Within PBEsol, interstitial Sn (Sn_i) diffusion in β-Ga2O3 (path: the lowest for long-range travel along one line, charge +2) (remark: not checked against measurements) is found to have a migration energy ΔEm of 1.04 eV.
Interstitial W (W_i) diffusion in TaC in Fm-3m was studied in optB86b-vdW on r2SCAN geometries (remark: not checked against measurements), where its activation energy for migration in three dimensions equals 0.54 eV and its solution energy at the highest saddle point, relative to bulk W equals 11.98 eV.
Within r2SCAN, Nb diffusion via vacancies in Al3Sc in Pm-3m (on the Al sublattice, in a pair with one Al vacancy) (remark: not checked against measurements; sensitive to the numerical settings; activation energies built on it missed their lab check) is found to have an activation energy for migration in three dimensions of 1.34 eV and a highest transition-state energy among the impurity hops, referenced to the ground-state impurity–vacancy complex of 1.34 eV.
Ta migration by the vacancy mechanism in CuAl2 in I4/mcm (on Al's site, paired with a vacancy of Al) was studied in r2SCAN (remark: not checked against measurements; activation energies built on it missed their lab check), where its activation energy for migration within the (110) plane equals 1.58 eV, its upper bound on the migration barrier for three-dimensional diffusion equals 3.23 eV and its highest transition-state energy among the impurity hops, referenced to the ground-state impurity–vacancy complex equals 1.58 eV.